Compound  System  Method  Remark  Initial-state oxygen 1s core-electron binding energy minus its mean value in the film without defects [eV]  Initial-state contribution to the O 1s binding energy shift, referenced to the same atom with no defect present [eV]
InGaZnO4 in the amorphous state  O atom (bonded to 2 In, 1 Ga and 1 Zn; 2.91 Å from the defect) at interstitial H (charge -1; as H on metal; nearest metals Zn at 1.7 Å, In at 2.1 Å, Zn at 2.9 Å, Ga at 3.0 Å and In at 3.2 Å)  r²SCAN  not checked against measurements; a learned potential made the glass; usually not the lowest form at this charge; includes a lasting rearrangement of the glass; without the cell's charged background, about 0.2 eV higher per unit of positive charge; with the core hole its sign may differ  -0.08  0.20